With r²SCAN+D3(BJ), we obtain for SeO2 in P42/mbc (+2.25% shear strain between [110] and [001]) (remark: without LO-TO splitting) a maximum zone-center phonon frequency (no LO-TO splitting) of 943 1/cm. Calculations on Ba2CuZn in R3m, #160 (under 4.5 GPa) with optB88-vdW yield a volume per atom of 28.4 A^3/atom. With r²SCAN+D3(BJ)-ATM, we obtain for LiLa2AuO2Se2 in P-4m2 a lowest zone-center optical phonon frequency (negative if imaginary) of 23.18 1/cm, a one-third of the trace of the high-frequency dielectric tensor of 6.852 and an orientationally averaged refractive index in the long-wavelength limit of 2.618. With PET-OMat-S (machine-learned potential), we obtain for W3VSi4 in Pmmm an enthalpy of formation of 0.05 eV atom⁻¹. Calculations on Ca2SnGeP4 in I-4, #82 with HSE yield a lowest zone-center optical phonon frequency (negative if imaginary) of 67.19 1/cm. With r²SCAN, we obtain for NbCoNiAl in F-43m, #216 (under 4.5 GPa) a computed band gap of 0.00 eV. Calculations on Cu2PS4 in I-42m with WC yield an enthalpy of formation of -0.26 eV atom⁻¹. With GGA-PBEsol, we obtain for Nb2MoRu4Rh in P4/mmm, #123 a volume per atom of 14.6 A^3/atom.